DFT results

r²SCAN predicts that ordered Sc₀.₅In₀.₅N (Pna2₁) has a net magnetic moment of 0.00 μB per atom.
r²SCAN predicts that perovskite MnVO₃ (Pnma) (remark: the magnetic order is undecided) has a largest atomic moment of 4.01 μB, a magnetisation of 1.43 T, a size of the spin polarisation at Fermi level of 100 % and a lead of parallel spins over the best other order of 1.1 meV per magnetic atom.
r²SCAN predicts that Mn₂Fe₃Co₇Ga₂ (R3̄m) has a largest atomic moment of 3.07 μB, a magnetisation of 1.71 T, a size of the spin polarisation at Fermi level of 4 % and a lead of parallel spins over the best other order of 62 meV per magnetic atom.
r²SCAN predicts that the (10-10) surface of MoRe3C2 (P-6m2) has a surface energy of 3.51 J/m².
PBEsol predicts that BaNiN (Pnma) has a net magnetic moment of 0.00 μB per atom.
r²SCAN gives W₃O₅ (P2₁) a volume of 11.3 Å³ per atom.
r²SCAN gives Mo₃N₄ (P3̄1m) a net magnetic moment of 0.00 μB per atom.
r²SCAN+U predicts that Fe₄O₅ (Cmcm) has a magnetisation with spins free to turn of 0.00 T and a net moment per magnetic atom with spins free to turn of 0.00 μB.
r²SCAN+U predicts that BaCo₂RuO₅ (R3̄m) has a largest atomic moment of 2.39 μB, a magnetisation of 0.00 T, a size of the spin polarisation at Fermi level of 0.00 % and a lead of parallel spins over the best other order of -107 meV per magnetic atom.
r²SCAN gives WMo3N6 (P6322) a computed band gap of 0.00 eV.
r²SCAN+rVV10 predicts that Mg₂WSe₅ (P2₁/c) has a net magnetic moment of 0.00 μB per atom.
r²SCAN predicts that Ta4MnC3 (P63/mmc) (no spin) has a volume of 12.2 Å³ per atom.